compound & case & theory & breaking Al-Cl bond distance at the TS [Å] & imaginary frequency of the transition state (magnitude, rigid slab) [cm⁻¹] & Bader charge on the adsorbate in the transition state (net) [e] & ZPVE correction to the forward barrier height [eV] \\
\hline
the reaction AlBrCl* → AlBr* + Cl* on Al-terminated D023-ZrAl3(110) & - & rev-vdW-DF2 & 3.11 & 75 & -0.97 & -0.01 \\
bond cleavage in Al(CH3)2Cl* yielding Al(CH3)2* and Cl* on the Al/Rh-terminated (110) facet of RhAl decorated with Rh adatoms at 15.8 nm⁻² & lateral cell area: 1.01 nm² & rev-vdW-DF2 & 2.61 & 81 & 0.60 & 0.00 \\